Simulation summary

* C9H5N in P-1: r²SCAN+rVV10 calculated smallest valence-to-conduction band separation at the same k-point 3.15 eV
* B2 Ba1 C2 in P4/mbm, tetragonal: HSE06 calculated smallest valence-to-conduction band separation at the same k-point 0.41 eV, calculated Eg (with SOC) 0.10 eV, calculated minimum direct band gap with spin-orbit coupling 0.30 eV
* cesium potassium lanthanum chloride Cs2KLaCl6 in P2_1/c, monoclinic: r²SCAN+rVV10 calculated smallest valence-to-conduction band separation at the same k-point 5.46 eV
* magnesium tin selenide Mg4SnSe6 in Cc, monoclinic: HSE06 calculated smallest valence-to-conduction band separation at the same k-point 2.68 eV, calculated Eg (with SOC) 2.58 eV, calculated minimum direct band gap with spin-orbit coupling 2.58 eV